Calculated properties

amorphous InGaZnO4 of low density (5.53 g/cm³), Ga atom (neighbours O at 1.80, 1.81, 1.83 and 1.93 Å; nearest metal Ga at 2.85 Å; 1.8 Å from the defect) at an O vacancy (charge +2; the missing O was bonded to 2 Ga and 1 Zn; nearest metals Ga at 1.8 Å, Zn at 2.0 Å, Ga at 2.1 Å, Ga at 3.3 Å and Ga at 3.7 Å); HSE06 on r2SCAN geometries (remark: such values missed their lab check; a learned potential made the glass); quadrupole coupling C_Q of ⁷¹Ga: 24.1 MHz; field-gradient asymmetry η: 0.57